First-principles data

Task: estimate the GGA-PBEsol result for B2 RuTi (at 9 GPa).
Answer: density of electronic states g(E) within roughly 0.2 eV on either side of the Fermi level 0.267 states/eV per atom, mean magnitude of the group velocity on the Fermi surface 6.984 10⁵ m/s, polycrystalline shear modulus in the Voigt-Reuss-Hill approximation 130.2 GPa, Young's modulus E in the Hill approximation 337.0 GPa, elastic modulus C<sub>11</sub> 506.0 GPa and elastic modulus C<sub>12</sub> 155.5 GPa

Q: What does AM05 give for L10 CdPd?
A: The density of electronic states g(E) within roughly 0.2 eV on either side of the Fermi level is 0.250 states/eV per atom and the mean magnitude of the group velocity on the Fermi surface is 10.88 10⁵ m/s.

Task: estimate the DFT-LDA result for the Y-Hg compound YHg<sub>2</sub> in P6/mmm (on the lattice of LaHg2).
Answer: density of electronic states g(E) within roughly 0.2 eV on either side of the Fermi level 0.613 states/eV per atom and mean magnitude of the group velocity on the Fermi surface 6.147 10⁵ m/s

Task: estimate the GGA-PBEsol result for Cu in Fm-3m (-2.4% biaxial strain in the (001) plane).
Answer: density of electronic states g(E) within roughly 0.2 eV on either side of the Fermi level 0.296 states/eV per atom, mean magnitude of the group velocity on the Fermi surface 10.90 10⁵ m/s, orientationally averaged unscreened plasma frequency 9.140 eV, free-carrier plasma energy in the ab plane 9.121 eV, Drude ħω_p (c-axis component) 9.178 eV and direction-averaged ρλ 6.440 10⁻¹⁶ Ω m²
In the lab, unstrained Cu (Fm-3m) shows a plasma energy of 9 eV (approximate, Drude plasma energy) and a plasma energy of 9.3 eV (bulk).

Task: estimate the BLYP result for CNNbTa in P3m1.
Answer: density of electronic states g(E) within roughly 0.2 eV on either side of the Fermi level 0.548 states/eV per atom and mean magnitude of the group velocity on the Fermi surface 3.710 10⁵ m/s

Q: What does WC give for Heusler AlRu<sub>2</sub>Ti in Fm-3m (on the lattice of WRu2Al) (remark: doubtful: the average over energy may be far from the value at the Fermi level itself, and can even change the other way)?
A: The density of electronic states g(E) within roughly 0.2 eV on either side of the Fermi level is 0.928 states/eV per atom.

Q: What does r²SCAN give for rock-salt LaP in Fm-3m (at 8 GPa) (remark: doubtful)?
A: The density of electronic states g(E) within roughly 0.2 eV on either side of the Fermi level is 0.065 states/eV per atom.

Task: estimate the r²SCAN result for B2 AuMg in Pm-3m.
Answer: density of electronic states g(E) within roughly 0.2 eV on either side of the Fermi level 0.263 states/eV per atom, mean magnitude of the group velocity on the Fermi surface 13.67 10⁵ m/s, orientationally averaged unscreened plasma frequency 8.991 eV and direction-averaged ρλ 8.839 10⁻¹⁶ Ω m²